First-principles data

* O₆PbTeTi [P312, no. 149]: mBJ hole mass (harmonic mean over directions) 0.743 m_e
* Ti3Pb [P63/mmc]: DFT-LDA density of states within about 0.2 eV of the Fermi level 1.128 states/eV per atom
* GaNi₂Pd [P4/mmm, no. 123]: PBEsol+DMFT largest lasting moment of a d shell in the paramagnet 0.265 μB, largest instantaneous moment of a d shell 1.020 μB, mass enhancement of the quasiparticles 1.984
* AsGa₅P₄ [Imm2, no. 44]: r²SCAN volume 20.7 Å³ per atom
* Fr2AsCl5 [I4mm], +1.5% biaxial strain in the (001) plane: GGA-PBEsol volume 35.9 Å³ per atom
* MoO₅W [Amm2, no. 38]: GGA-PBEsol (remark: without LO-TO splitting) highest zone-center phonon 764 cm⁻¹
* KNa₂P [Fm-3m, no. 225]: r²SCAN bulk modulus 27 GPa
* Li4OBr2 [I4/mmm], +0.75% uniaxial strain along [110]: HSE theoretical band gap 6.02 eV
* AuH₄NS₄W [I-4, no. 82]: rVV10 volume 16.7 Å³ per atom
* Re₃Se₄Te₂ [P-3m1, no. 164]: GGA-PBEsol (remark: doubtful: it includes the strain energy of another functional's geometry) formation energy 0.20 eV per atom
* titanite-type AlCaO₅Ta: r²SCAN+D3(BJ) (remark: doubtful: it includes the strain energy of another functional's geometry) formation energy -3.34 eV per atom
* BrCaF [F-43m, no. 216]: HSE theoretical band gap 6.92 eV